Crystal	Symmetry	System	Method	Remark	Result
orthorhombic TiSi	Pnma	random distribution of Ti on the Si sublattice, Si-site fraction 24%, overall site fraction 12.0/100	LDA on PBEsol geometries	run without spin, though such a defect may be magnetic; the lattice partly rebuilt itself on relaxing; a cell changed shape, which a film might not allow	DOS at EF 0.82 states/(eV atom)
rhombohedral Au4Ca3	R-3	r2SCAN-optimized geometry	HSE06 + Boltzmann transport with a constant mean free path	the same calculation in r2SCAN missed its lab check	weak-field ordinary Hall coefficient at 295 K with the magnetic field along the a axis -1.04 ×10⁻¹⁰ m³/C; ordinary Hall coefficient R0 in the low-field limit (T = 295 K, H ∥ c, negative for electrons) -3.43 ×10⁻¹⁰ m³/C; ordinary Hall coefficient R0 in the weak-field limit at 295 K, averaged over directions (negative for electron-like carriers) -1.83 ×10⁻¹⁰ m³/C